First-principles data

CsBaPS4 (Pnma), electrons | HSE06 + SOC | Seebeck coefficient S at T = 600 K and doping concentration 1e+18 cm⁻³: -531 μV/K | Seebeck coefficient S at T = 600 K and doping concentration 1e+19 cm⁻³: -335 μV/K | Seebeck coefficient S at T = 600 K and doping concentration 1e+20 cm⁻³: -154 μV/K | Seebeck coefficient S at T = 600 K and doping concentration 1e+21 cm⁻³: -47 μV/K
Zn₂InSbO₆ (R3, No. 146), electrons as charge carriers | r2SCAN + SOC | Seebeck coefficient S at T = 600 K and doping concentration 1e+18 cm⁻³: -396 μV/K | Seebeck coefficient S at T = 600 K and doping concentration 1e+19 cm⁻³: -206 μV/K | Seebeck coefficient S at T = 600 K and doping concentration 1e+20 cm⁻³: -67 μV/K
In₂Te₂S (Imm2, No. 44), electrons as charge carriers | HSE06 + SOC | Seebeck coefficient S at T = 600 K and doping concentration 1e+18 cm⁻³: -377 μV/K | Seebeck coefficient S at T = 600 K and doping concentration 1e+19 cm⁻³: -204 μV/K | Seebeck coefficient S at T = 600 K and doping concentration 1e+20 cm⁻³: -143 μV/K
MgAuO2 (Cmmm), holes | HSE06 + SOC | Seebeck coefficient S at T = 600 K and doping concentration 1e+18 cm⁻³: 207 μV/K | Seebeck coefficient S at T = 600 K and doping concentration 1e+19 cm⁻³: 247 μV/K | Seebeck coefficient S at T = 600 K and doping concentration 1e+20 cm⁻³: 118 μV/K
NaBaPdH₃ (P6₃/mmc, No. 194), hole-type charge carriers | HSE06 + SOC | Seebeck coefficient S at T = 600 K and doping concentration 1e+18 cm⁻³: 648 μV/K | Seebeck coefficient S at T = 600 K and doping concentration 1e+19 cm⁻³: 450 μV/K | Seebeck coefficient S at T = 600 K and doping concentration 1e+20 cm⁻³: 255 μV/K | Seebeck coefficient S at T = 600 K and doping concentration 1e+21 cm⁻³: 88 μV/K
tetragonal Ag₂CdI₄ (I-42m, No. 121), hole-type charge carriers | r2SCAN + SOC | Seebeck coefficient S at T = 600 K and doping concentration 1e+18 cm⁻³: 632 μV/K | Seebeck coefficient S at T = 600 K and doping concentration 1e+19 cm⁻³: 435 μV/K | Seebeck coefficient S at T = 600 K and doping concentration 1e+20 cm⁻³: 247 μV/K | Seebeck coefficient S at T = 600 K and doping concentration 1e+21 cm⁻³: 94 μV/K
anhydrite (CaSO₄) (Cmcm, No. 63), hole-type charge carriers | HSE06 + SOC | Seebeck coefficient S at T = 600 K and doping concentration 1e+18 cm⁻³: 812 μV/K | Seebeck coefficient S at T = 600 K and doping concentration 1e+19 cm⁻³: 614 μV/K | Seebeck coefficient S at T = 600 K and doping concentration 1e+20 cm⁻³: 416 μV/K | Seebeck coefficient S at T = 600 K and doping concentration 1e+21 cm⁻³: 226 μV/K
Ag₂CuTaTe₄ (P-42m, No. 111), electrons as charge carriers | HSE06 + SOC | Seebeck coefficient S at T = 600 K and doping concentration 1e+18 cm⁻³: -683 μV/K | Seebeck coefficient S at T = 600 K and doping concentration 1e+19 cm⁻³: -485 μV/K | Seebeck coefficient S at T = 600 K and doping concentration 1e+20 cm⁻³: -290 μV/K | Seebeck coefficient S at T = 600 K and doping concentration 1e+21 cm⁻³: -115 μV/K